Formula; Symmetry; System; Method; Remark; Result
Pb2HfZrO6; P4/mmm; -; PBE; doubtful; harmonic mean of the directional hole effective masses 1.696 m_0
Cu2KSe4V; Ama2; ε_biax = -3% in the (100) plane; PBEsol; -; harmonic mean of the directional hole effective masses 0.935 m_0
Cl3Cs2I3Ni2; Cm; AFM, alternating (001) planes; vdW-DF; -; "maximum local spin moment 1.370 Bohr magnetons; total energy minus that of the run with ferromagnetic starting moments -2.00 meV per Ni atom"
PtReSb; F-43m; with the lattice vectors of MnPtSb; SevenNet-0 (machine-learned potential); -; lowest Γ-point phonon frequency excluding acoustic modes (imaginary reported as negative) 36.33 cm⁻¹